First-principles data

formula, case, functional, remark, result
the second transition state in the aqueous cleavage of the Si-N bond of SiF2-NH in the ring SiF2NH(SiH2NH)2 (a cluster model of silicon nitride) by water, "3 further explicit waters, in pure water, associative path; at this point: H transfer", B3LYP-D4/C-PCM, -, Si-N distance (bond to the leaving group) 1.761 Å; magnitude of the imaginary frequency 521 cm-1
Si, "substitutional Fe atom (Fe_{Si}), charge +1, spin 3/2, about Cs symmetry, nucleus: Si with 3 Si at 2.35 Å and 1 Fe at 2.43 Å, 2.43 Å from the atom with the most spin", DFT-HSE06, "not fully relaxed; may be spin-contaminated; not a gapped ground state in this method; sensitive to the k-mesh; rough, as it's sensitive to the k-mesh; the isotropic part lacks core polarization", principal ²⁹Si hyperfine value (smallest in size) 33.3 MHz; principal ²⁹Si hyperfine value (middle in size) 33.5 MHz; principal ²⁹Si hyperfine value (largest in size) 64.1 MHz
Si44N62H26 model of a-SiN:H with 20% hydrogen content, "one Ar atom, TS structure at one cell's bottleneck, ring: 9 Si and 9 N, center to nearest atom of undisturbed glass: 1.69 Å, shortest contact: Ar–H 2.23 Å", r2SCAN+rVV10, the glass is a bond-switching model, Bader charge of Ar -0.03 e; largest displacement of an atom of the glass 0.74 Å; strain energy of the glass 0.63 eV
monoclinic P21/c ZrO2 with 6.25% cation-site Gd doping and 1.56% of O sites vacant for charge compensation, "film constrained in plane to the (001) net of the polar phase, biaxially strained by 0%, own lowest-energy orientation, alloy modeled by one Zr30Gd2O63 SQS", HSE06 on r2SCAN+rVV10 geometries, not checked against measurements; 4f levels left out, calculated band gap (counting any defect levels) 5.2 eV